Computed values

crystal; space group; system; theory; remark; result
amorphous Al2O3 surface at a coverage of 7.2 OH per nm²; -; C atom (bonded to 3 H and O) of intact adsorbed Hf(MeCp)2Me(OMe), adsorbate coverage of 0.45 per nm²; PBEsol ΔSCF on r²SCAN+rVV10 geometries; "not checked against measurements; one small patch, and a learned potential made the glass; the surface is metastable, as it has a lower form; a bond of the surface opens"; core-level C 1s binding-energy shift (relative to C bonded to 3 H and O in gaseous Hf(MeCp)2Me(OMe)) -0.38 eV
the gas-phase protolysis WO2(NH2)Cl + NH3 → WO2(NH2)2 + HCl; -; -; ωB97X-D3(BJ); -; "S(TS) − S(separated reactants) at 298 K and 1 bar on the singlet spin surface -148.5 J/(mol K); ZPE contribution to ΔH‡ relative to the separated reactants on the singlet surface -5.6 kJ mol⁻¹"
gaseous PtCl2(cod); -; name: dichloro(1,5-cyclooctadiene)platinum; ωB97M-V//ωB97X-D3(BJ); not checked against measurements; "vertical ionization potential 9.01 eV; adiabatic IE 8.85 eV; electron affinity at the fixed neutral geometry 0.38 eV; adiabatic EA 1.22 eV; vertical detachment energy of the anion 1.98 eV"
GaSb; -; Ni_Ga, total spin moment of 2 μB in the -1 charge state and 1 μB in the -2 charge state; HISS; "from an extrapolated curve; such barriers missed their lab check, and real ones can be far lower"; classical thermal barrier for hole capture from the 1D configuration-coordinate model, starting charge state -2 0.52 eV
reaction Al(CH3CH(CH2)CH3)2* → Al(CH3CH(CH2)CH3)* + CH3CH(CH2)CH3* on Al/Cu-terminated θ-CuAl2(101); -; -; harmonic transition-state theory on RPBE//rev-vdW-DF2; -; "log10(kf/s⁻¹) at 200 °C 6.5; log10(kf/s⁻¹) at 300 °C 7.5; log10(kf/s⁻¹) at 400 °C 8.3; common logarithm of the rate constant of the back reaction in s⁻¹ per site, at 300 °C and unit coverages 5.0"
adsorbate-free zinc-blende ZnS(110) surface; -; "etch step *ZnF + HF(g) → *ZnF-F + H (on 1 S) (HF splitting its H-F bond; once the site has reacted with 1 HF), surface area of 1.22 nm² per cell"; r²SCAN+rVV10; "not checked against measurements; a barrierless path may exist; a higher saddle may lie on the way; the saddle covers only a later part of the step"; "Ea from the adsorbed state 1.20 eV; transition-state energy relative to the separated reactants -0.12 eV; maximum energy climb along the reaction path, from any state to a later one 1.20 eV"
gaseous CoCp(N2); -; name: (cyclopentadienyl)(dinitrogen)cobalt; CCSD(T)//ωB97X-D3(BJ); "not checked against measurements; not a one-electron transition, so may not be a spectrum's first strong band"; vertical detachment energy of the anion 0.89 eV
amorphous In-Zn mixed oxide with a molar In-to-Zn ratio of 1:3; -; "Zn atom (with a share of the trapped electrons; neighbours O at 2.01, 2.05, 2.06 and 2.29 Å; nearest metal Zn at 2.63 Å; 1.67 Å from the defect) at an O vacancy with one H 2.5 Å away (charge -1; as H on metal; the missing O was bonded to 1 In and 3 Zn; the metals nearest to the vacant site are Zn at 1.5 Å, Zn at 1.7 Å, In at 2.1 Å, Zn at 2.1 Å and Zn at 3.1 Å)"; r²SCAN; "a learned potential made the glass; it may ionize in a larger cell; metals trap two of the electrons, and in HSE06 such forms are almost never as stable as charge +1"; change in atomic-sphere s occupancy Δns (same atom, with the defect minus without) 0.05
Sc-on-Hf substitutional defect near the amorphous HfO2/amorphous InGaZn4O7 heterointerface; -; 0.7 Å from interface 1 in a-HfO2, coordinated by 5 O; HSE; "one site in one model; a metastable level; involves a charge at which the stack's own anions bond to each other; this method missed its lab check"; "ε(+1/0) − E_VBM, a-InGaZn4O7 1.61 eV; separation between the amorphous InGaZn4O7 conduction-band edge and the +1/0 trap level, EC − Et 0.86 eV; ε(+1/0) − E_VBM, a-HfO2 1.34 eV; separation between the amorphous HfO2 conduction-band edge and the +1/0 trap level, EC − Et 4.22 eV"
α-cristobalite SiO2(101) with 2.4 OSiMe3 and 2.4 OH per nm²; -; "C atom (in a molecule with no bond to the surface; bonded to 2 N) of intact adsorbed 1,3-dimethylimidazol-2-ylidene, coverage 0.61 per nm²"; r²SCAN ΔSCF on r²SCAN+rVV10 geometries; "not checked against measurements; one of several forms of this termination"; "C 1s CLS relative to C with 2 N neighbors in the gaseous NHC IMe 0.23 eV; initial-state part of the C 1s shift (relative to C bonded to 2 N in gaseous IMe) 1.09 eV; final-state (screening) part of the C 1s shift (relative to C bonded to 2 N in gaseous IMe) -0.86 eV"
Σ7 (321) symmetric tilt boundary about [-111] in CsCl-type RuAl with copper in place of aluminum; -; 3.0 solutes per nm² of boundary; r²SCAN; -; "minimum Cu-Ru distance 2.50 angstrom; minimum Cu-Al distance 2.59 angstrom; Bader charge of the Cu solute -0.11 e; segregation-induced normal expansion of the grain boundary, relative to the undecorated boundary -0.08 angstrom"
β-phase Si3N4(0001) at coverages of 6.0 NH2 nm⁻² and 6.0 NH nm⁻²; -; reaction N-H* + SiHMe(OEt)2 → N-SiHMe(OEt)* + EtOH (first ligand exchange), in-plane supercell area of 1.50 nm²; r²SCAN+rVV10; charges from the smooth valence density; "Bader partial charge q of the N reaction center in the transition state -1.91 e; Bader partial charge q of the H reaction center in the transition state 0.57 e; Bader partial charge q of the Si reaction center in the transition state 2.92 e; Bader partial charge q of the O reaction center in the transition state -1.25 e"
rhombohedral GaInZnO4; R3m; Ge_Ga, modeled as ordered, q = +1 defects at 1E20/cm³, no phonon scattering by electrons or holes; PBEsol (partly with r²SCAN force constants) + T-matrix and Boltzmann transport; "the same calculation in r2SCAN missed its lab check on dopants that give free carriers; the defect's scattering is probably a little low; the real, disordered material conducts heat much less well"; c-axis lattice thermal conductivity κL at 300 K 16.5 W m⁻¹ K⁻¹
aqueous Hf(OH)3-OHf(OH)3 + F⁻ reaction (Hf–O cleavage, HfO2 cluster model); -; 2 additional explicit water molecules, 1 M etchant, alternative to the lowest pathway found, incoming group binds to the metal first; PBE0-D3(BJ)/SMD//B3LYP-D4; "this method missed its lab check; the metal has fewer neighbors than in many solids, so may react far more easily than its film; the metal may hold too few waters; ωB97M-V's barriers on metals are below measured ones; forms with a further bridge, which can be much lower, were left out"; ΔG‡ at 25 °C (maximum rise in G from the reactants or any prior minimum) 47.9 kJ mol⁻¹
reaction Al(acac)(CH3)* → Al(acac)* + CH3* on Al-terminated Ni2Al3(10-11); -; acac: acetylacetonate; harmonic transition-state theory on RPBE//rev-vdW-DF2; only an estimate, as no saddle converged; "log10(kf/s⁻¹) at 200 °C 0.2; log10(kf/s⁻¹) at 300 °C 2.4; log10(kf/s⁻¹) at 400 °C 3.9; common logarithm of the rate constant of the back reaction in s⁻¹ per site, at 300 °C and unit coverages 6.1"
hydroxylated monoclinic HfO2(-111) with 2.3 terminal and 2.3 bridging OH/nm²; -; reaction O-H* + MoCl5 → O-MoCl4* + HCl (first ligand exchange), A = 1.31 nm² per surface cell; transition-state theory on r²SCAN+rVV10; "this method missed its lab check on barriers; a higher saddle may lie on the way; a lower path may exist; other bonds change too"; "log10 k (s⁻¹) for barrier crossing from the adsorbed state, 100 °C -2.1; log10 k (s⁻¹) for barrier crossing from the adsorbed state, 200 °C 1.2; log10 k (s⁻¹) for barrier crossing from the adsorbed state, 300 °C 3.4; log10 k (s⁻¹) for barrier crossing from the adsorbed state, 400 °C 4.9"
amorphous 5:1:6 indium-gallium-zinc oxide; -; Zn atom (bonded to 5 O at 2.02 to 2.35 Å), pristine, quenched model 5; HSE06 on r²SCAN geometries; "such values missed their lab check; a learned potential made the glass; the sign means little, as η is near 1"; ⁶⁷Zn quadrupolar coupling constant C_Q -14.1 MHz
an O vacancy with added 2 F near the interface of amorphous HfO2 on amorphous InGaZnO4; -; 0.0 Å into the amorphous HfO2 from interface 1; r²SCAN; "one site in one model; a metastable level in HSE06; includes a wider rearrangement of the stack; involves a charge at which the stack's own anions bond to each other; the same calculation in HSE06 missed its lab check"; ε(+2/+1) − E_VBM, a-InGaZnO4 0.97 eV
clean monoclinic ZrO2(001); -; ordered monolayer of the amine C4H11N (R-NH2 → RNH2*, R = butyl), 1-molecule cell, 3.73 molecules/nm²; BEEF-vdW on rev-vdW-DF2 geometries; "this kind of calculation missed its lab check; such changes were mostly too negative; the surface may rebuild to a lower form"; work function change upon coating (vacuum level shift, no band bending) -2.34 eV
dissociation of adsorbed (CH3)3CNH2 into adsorbed (CH3)3CNH and H on CO-precovered Mo(110) (10.7 CO per nm²); -; in-plane cell area 1.12 nm²; RPBE//rev-vdW-DF2; it binds differently on the clean surface; ΔETS relative to the clean surface (gas-phase reference for both) 2.97 eV
polar orthorhombic Pca21 phase of ZrO2 codoped with nitrogen on 3.12% and chlorine on 3.12% of the anion sites; -; unstressed Zr32O60N2Cl2 supercell, single-domain, long axis labelled 1, positive 3 along the polarization relative to the fluorite parent phase; HSE; not checked against measurements; "d33 piezoelectric coefficient -1.6 pm/V; d31 piezoelectric coefficient -5.2 pm/V; d32 piezoelectric coefficient -3.0 pm/V; d15 piezoelectric coefficient -5.3 pm/V; d24 piezoelectric coefficient 6.5 pm/V; d33,f with in-plane substrate clamping, along c -3.80 pm/V"
dangling bond of N3≡Ga• type near the Al0.25Ga0.75N(0001)/Al2O3 interface; -; 0.9 Å into the Al0.25Ga0.75N from interface 1, the Ga face, (0001), of Al0.25Ga0.75N against Al2O3, total charge 0, reaction: Ga-H + NH3 → Ga-NH2 + H2; r²SCAN + harmonic transition-state theory; "one path at one site in one model; an end point may not be fully relaxed; only H's modes are counted; no tunnelling; not checked against measurements"; "kH/kD for the forward reaction at 125 °C 4.4; kH/kD for the forward reaction at 400 °C 2.5; kr,H/kr,D at 125 °C 2.6; kr,H/kr,D at 400 °C 2.2"
solution-phase reaction Br2 + SiH2(GeH3)2 → GeH3Br + SiH2Br(GeH3) (solvent: water); -; pure water as a continuum only, non-dissociated solutes at 1 mol/L; ωB97M-V/SMD//B3LYP-D4; checked against only a few measurements; "free-energy change ΔG from reactants to products at 25 °C -256.7 kJ mol⁻¹; electronic energy change of the reaction -256.0 kJ mol⁻¹"
amorphous In-Ga mixed oxide with a molar In-to-Ga ratio of 3:1; -; "H atom (of a hydroxyl; nearest O at 1.017 and 1.50 Å; its O has In at 2.20 Å (which has 5 O), In at 2.24 Å (6 O), In at 2.27 Å (6 O)) at an O vacancy holding two H (charge +2; as one H on metal and a hydroxyl; the missing O was bonded to 4 In; nearest metals In at 2.2 Å, In at 2.2 Å, In at 2.2 Å, In at 2.7 Å and In at 3.8 Å)"; HSE06 on r²SCAN geometries; "such values missed their lab check, which had only other elements; a learned potential made the glass"; "NQCC C_Q for ²H 0.152 MHz; quadrupolar asymmetry 0.13"